Y on B's site in h-BN (space group P63/mmc) was studied in DFT-HSE06, where its 300 K emission peak width (FWHM) for capture of a CBM electron by the +1 charge state equals 0.67 eV.
a 3-atom W cluster on 4H-SiC(0001), with one H on each top Si atom (lowest form found, including any reaction with the surface) was studied in rev-vdW-DF2 (remark: the same calculation in r2SCAN+rVV10 missed its lab check; it reacts with the surface, and a lower structure may well be missing), where its −E_form per atom of the adsorbed cluster, relative to isolated adatoms (positive = stable) equals 2.14 eV, its energy per atom relative to the bulk metal equals 3.26 eV and its E_bind per atom, free-atom reference (positive = stable) equals 5.47 eV.